DFT results

Within r²SCAN, the (1-11) surface plane of Sr5La3Ru4Ta4O24 (space group P1) is found to have an E_surf of 1.30 J m⁻².
The (10-14) surface plane of MgHfN2 (space group R-3m) was studied in r²SCAN, where its E_surf equals 1.36 J m⁻².
The (30-1) surface of Cu3AsSe2S2 (space group C2) was studied in r²SCAN, where its E_surf equals 0.31 J m⁻².
The (211) surface plane of Mg2HgAs2 (space group Ibca) was studied in r²SCAN (remark: may be polar), where its E_surf equals 0.58 J m⁻².
The (211) surface plane of Cd2V2O7 (cadmium pyrovanadate) (space group Fd-3m) was studied in r²SCAN+U (remark: perhaps lowered by a distortion), where its E_surf equals 0.68 J m⁻².
Within r²SCAN+rVV10, the (0001) surface of Bi4Te3S3 (space group R3m) is found to have an E_surf of 0.16 J m⁻².
Within r²SCAN, the (001) surface plane of SrCaSiO4 (calcium strontium orthosilicate) (space group Pnma) is found to have an E_surf of 1.16 J m⁻².
The (30-32) surface plane of Ta4PtZn2 (space group P6/mmm) was studied in r²SCAN, where its E_surf equals 2.56 J m⁻².